- amorphous SiO2 between TiN(001) electrodes with 1.7 more O per nm², O atom (bonded to 2 Si at 1.61 to 1.66 Å with an angle of 138°; 2.4 Å from the defect's centre; 3.7 Å into the amorphous SiO2 from the electrode's outer plane) at an O vacancy (1.9 Å into the amorphous SiO2 from the electrode's outer plane) in a stack: r2SCAN ΔSCF (remark: atoms' shifts narrowly missed their lab check; one small model of the interface; the oxide's binding energies are probably too high) O 1s core-electron binding energy (CEBE) from the Fermi level, with one-line calibration to experiment 531.75 eV
- tetragonal lead(II) titanate, selenium at the oxygen position, Wyckoff 1b site, 1-fold coordinated by Ti, mean neighbour distance 1.76 Å: DD-RSH-CAM (remark: an unsure finite-size correction) E(+6/+1) - E_VBM 0.90 eV, E_CBM - E(+6/+1) 2.96 eV
- beta-Ga2O3 (space group C2/m), C on O's site next to S on O's site, charge +1, spin 1/2, on the O site with 3 Ga at a mean 1.91 Å and the O site with 3 Ga at a mean 1.91 Å, about C1 symmetry: PBEsol on HSE06 geometries (remark: this charge is never the stable one) total net spin on carbon atoms 0.57 electrons, total net spin on gallium atoms 0.10 electrons, total net spin on oxygen atoms 0.19 electrons, total net spin on sulfur atoms 0.14 electrons
- ordered Hf0.5Zr0.5O2 (space group Pc), aluminum at the zirconium position neighboring titanium at the hafnium position, defect with net charge -1 in the polar orthorhombic polymorph, (001) planes occupied alternately by hafnium and zirconium: r2SCAN (remark: such values missed their lab check) O 1s initial-state CLS (binding-energy scale, perfect-crystal reference) of one atom at a distance of 3.0 Å from the defect centre -0.55 eV, O 1s initial-state CLS (binding-energy scale, perfect-crystal reference) of one atom at a distance of 3.2 Å from the defect centre -0.28 eV, O 1s initial-state CLS (binding-energy scale, perfect-crystal reference) of one atom at a distance of 3.4 Å from the defect centre -0.33 eV, O 1s initial-state CLS (binding-energy scale, perfect-crystal reference) of one atom at a distance of 3.7 Å from the defect centre -0.31 eV, initial-state O 1s core-level binding-energy shift relative to the perfect crystal (single atom 3.9 Å from the defect center, lower value of the 2 inequivalent sites at that distance) -0.24 eV, initial-state O 1s core-level binding energy shift relative to the pristine crystal for an atom 3.9 Å from the defect center (higher value of 2 inequivalent site types at that distance) -0.14 eV
- one sulfur atom introduced into the amorphous Ta4N5 structure, zero-point energy omitted, average of the model structures: PBEsol on rescaled r2SCAN geometries (remark: not checked against measurements; leaves out a cell with no converged saddle; for H in metallic glasses such barriers are mostly above the measured ones; a learned potential made the glass) permeation activation energy (per atom, referenced to gas-phase triplet S2) 1.99 eV
- OH adsorbed on TiN(111) terminated by a complete F layer on the sites of the next N layer, molecular adsorbate, areal density 1.08 nm⁻²: r2SCAN+rVV10 (remark: an idealized termination; at best metastable, as a reacted form is lower in r2SCAN+rVV10; a bond of the surface opens) E_def(surface) 2.46 eV, distortion energy of the adsorbate, E_dist,ads 0.01 eV, interaction energy of adsorbate and substrate frozen in their adsorbed geometries -5.89 eV, non-local van der Waals contribution to the adsorption energy -0.16 eV, change in vibrational zero-point energy (ZPE) due to adsorption 0.15 eV, highest-frequency harmonic mode of the adsorbate 3754 cm⁻¹
- MgZnSe2 (space group P-4m2), interstitial Ti, an ordered alloy: HSE06 (remark: a lower state may be missing; a further charge may be stable; this method missed its lab check) lowest stable net charge 0.00 e
- amorphous SiO2 with a surface Si-CH3 density of 4.1 nm⁻², F atom (bonded to Si of the surface) of reacted ClF3 (split into ClF (with no bond to the surface), CH3F (with CH3 from the slab, with no bond to the surface) and F (on Si)), adsorption density 0.69 nm⁻²: r2SCAN ΔSCF on r2SCAN+rVV10 geometries (remark: not checked against measurements; one small patch, and a learned potential made the glass; other products may be lower) core-level F 1s binding-energy shift relative to F bonded to Cl in gaseous ClF3, a mean over 3 such atoms -0.89 eV, initial-state contribution to the F 1s core-level shift relative to F bonded to Cl in gaseous ClF3, a mean over 3 such atoms -1.13 eV, core-hole screening (final-state) term of the F 1s shift relative to F bonded to Cl in gaseous ClF3, a 3-atom average 0.24 eV
- hydroxylated bixbyite Y2O3(111) slab with 3.1 OH_br per nm² plus 3.1 adsorbed HCl per nm², 1.94 nm² surface cell: RPBE//r2SCAN+rVV10 (remark: a rebuilt layer, which a real surface needn't reach) vacuum level shift relative to the unmodified surface, referenced to the electrostatic potential deep in the slab 0.94 eV
- GaN (P63mc) with Mn on 2.78% of the Ga sites (1.2×10²¹ cm⁻³), periodic array of neutral dopants, at the undoped r2SCAN lattice, site symmetry 3m, no spin-orbit coupling: HSE06 on r2SCAN geometries (remark: not checked against measurements) computed mean energy of the third-lowest majority-spin Mn d level in the gap (above the valence band edge) 1.44 eV, computed bottom of the third-lowest majority-spin Mn d level in the gap (above the valence band edge) 1.39 eV, computed top of the third-lowest majority-spin Mn d level in the gap (above the valence band edge) 1.52 eV, filling of the third-lowest majority-spin Mn d level in the gap 20 %, share on Mn of the third-lowest majority-spin Mn d level in the gap 45 %
- Ni2Al3 (space group P-3m1), Mo migration by the vacancy mechanism, on Al's site, paired with a vacancy of Al: RPBE on r2SCAN geometries (remark: not checked against measurements) solute–vacancy binding energy (positive = attractive) 0.05 eV
- IGZO (space group R3m), barium at the indium position, modeled as ordered, q = -1 defects at 1E20/cm³, no phonon scattering by electrons or holes: PBEsol (partly with r2SCAN force constants) + T-matrix and Boltzmann transport (remark: the same calculation in r2SCAN missed its lab check on dopants that give free carriers; the defect's scattering is probably a little low; the real, disordered material conducts heat much less well) in-plane (⊥ c) lattice thermal conductivity at 300 K 20.3 W/(m K), lattice contribution to the thermal conductivity in the c direction at 300 K 14.0 W/(m K)
- an NbOI2-type monolayer of TaOClBr (Cl above, Br below), relaxed from a polar start: r2SCAN+rVV10 (remark: not checked against measurements; it has no polar well) Ta–O bond distance, Ta coordination number 6 1.92 angstrom, d_min(Ta–Cl) for Ta with CN = 6 2.45 angstrom, longest Ta–Cl bond length (6-fold coordinated Ta) 2.54 angstrom, d_min(Ta–Br) for Ta with CN = 6 2.57 angstrom, longest Ta–Br bond length (6-fold coordinated Ta) 2.65 angstrom
- interstitial H near the a-HfO2/a-SiO2 interface, 4.0 Å from interface 1 in a-HfO2, bonded to 1 O for q = +2 and to 3 Hf for q = -1: HSE06 (remark: one site in one model; the glass itself may hold the carrier; not converged with the cell's size; this method missed its lab check) +2/+1 CTL referenced to the VBM of amorphous HfO2 0.09 eV, trap depth below the conduction band of amorphous HfO2, +2/+1 transition 5.46 eV, +2/+1 CTL referenced to the VBM of amorphous SiO2 0.86 eV, trap depth below the conduction band of amorphous SiO2, +2/+1 transition 6.61 eV
- GaN(0001), with OH on three in four of the top Ga atoms and H2O on the rest, C atom (in C5H16NSi, which has no bond to the surface; bonded to 3 H and N; one of 2 alike) of reacted SiMe3(NMe2) (turned into C5H16NSi (with H from the slab, with no bond to the surface)), coverage 0.95 per nm²: HSE06 ΔSCF on r2SCAN+rVV10 geometries (remark: not checked against measurements; the slab has an unscreened polarization field; the surface is metastable, as it has a lower form; other products may be lower) ΔBE(C 1s) vs. C bonded to 3 H and 1 N in Me3SiNMe2(g) 0.55 eV
- monoclinic HfO2 (space group P21/c), Sr on Hf's site next to W on Hf's site, charge -2, spin 1, about C1 symmetry, nucleus: Hf with 7 O at 2.04 to 2.24 Å, 3.39 Å from the atom with the most spin: PBEsol on HSE06 geometries atomic spin population (Voronoi partitioning) 0.012 electrons
- amorphous In-Ga-Zn oxide (In:Ga:Zn = 3:2:1), O atom (of a hydroxyl; neighbours Zn at 2.03 Å (which has 3 O), In at 2.23 Å (6 O); H at 0.985 Å; 0.98 Å from the defect) at interstitial H (charge +1; as a hydroxyl; nearest metals Zn at 2.4 Å, In at 2.6 Å, Zn at 2.8 Å, Ga at 3.2 Å and Ga at 3.4 Å): r2SCAN (remark: such values missed their lab check; a learned potential made the glass; the sign means little, as η is near 1) oxygen-17 quadrupolar coupling C_Q 5.24 MHz, η_Q 0.80
- amorphous In-Zn oxide (In:Zn = 1:2), O atom (bonded to 1 In and 3 Zn; 3.69 Å from the defect) at an O vacancy (charge 0; the missing O was bonded to 2 In and 2 Zn; nearest metals In at 1.8 Å, Zn at 1.8 Å, Zn at 2.5 Å, In at 2.7 Å and Zn at 3.1 Å): HSE06 on r2SCAN geometries (remark: such values missed their lab check; a learned potential made the glass) oxygen-17 quadrupolar coupling C_Q -2.49 MHz
- Si diffusion along the coincidence interface of W(001) with TiN(001), matched at 8:9 surface cells, rotated by 45°, TiN strained by -0.2% and -0.2%: PBEsol (remark: the same calculation in r2SCAN missed its lab check; an idealized interface) migration energy of the Si–vacancy pair on W sites along [010] 2.69 eV, migration energy of the Si–vacancy pair on W sites along [-100] 2.69 eV, E_m of the Si interstitial/interstitialcy along [010] 3.29 eV, E_m of the Si interstitial/interstitialcy along [-100] 3.21 eV
- AlN(10-10) surface with each top-layer Al capped by one NH2 and each top-layer N by one H, band of the torsion of CH3 bonded to N (mixed with the skeletal bend at Hf bonded to five N; rock of CH3 bonded to N; one mode per cell) at the reacting site after the step N-H* + Hf(NMe2)4 → N-Hf(NMe2)3* + HNMe2, cell area 0.9 nm²: rev-vdW-DF2 (remark: not checked against measurements; the product may have lower forms; less sure, as it couples to atoms that were held) absolute IR intensity A per cell (E-field perpendicular to the surface) 2.5 km/mol
- reaction Rh(EtCp)(CO)2* → Rh(CO)2* + (EtCp)* on Rh(111) precovered with 7.6 CO per nm², surface cell area 1.57 nm²: harmonic transition-state theory on RPBE//rev-vdW-DF2 (remark: any barrier to entering the layer is left out; only an estimate, as no saddle converged; may be too fast, as any rise to the separated fragments isn't counted) log10 of the reactive sticking coefficient at 300 °C, neglecting site blocking by the layer -20.5
- amorphous multicomponent oxide with In, Ga and Zn cations in a mole ratio of 1:2:1, O atom (bonded to 1 In and 2 Ga at 1.85 to 2.19 Å), quenched structure 5, no defects: LAK on r2SCAN geometries (remark: such values missed their lab check; a learned potential made the glass) oxygen-17 quadrupolar coupling C_Q -3.56 MHz
- SiH3SiH2SiH2 adsorbed on the Si-terminated (011) surface of MnP-type RhSi (axes b < a < c) with 8.8 Cl per nm² adsorbed beforehand, surface cell area 1.58 nm²: rev-vdW-DF2 q_Bader(ads) 0.83 e, adsorption-induced work function change -0.41 eV, harmonic ν_max of the adsorbate 2207 cm⁻¹
- interstitially incorporated Pd in amorphous Ta40W35Si25, inserted into the largest voids, then relaxed, average over sites: PBEsol on r2SCAN geometries (remark: not checked against measurements; a learned potential made the glass; the glass settled further at some sites) dissolution energy relative to bulk Pd 0.03 eV